Compound	Symmetry	System	Method	Calculated Eg (direct) [eV]	observed
NaBaBi intermetallic	P-62m	(10-10) slab, thickness t = 14.8 Å	PBE+D3(BJ)	0.369	-
gallium phosphide GaP	R-3m	(11-20) slab, thickness t = 5.8 Å	DFT-PBE	0.176	bulk GaP (zincblende, F-43m): smallest direct gap 2.8 eV (Γ15v to Γ1c)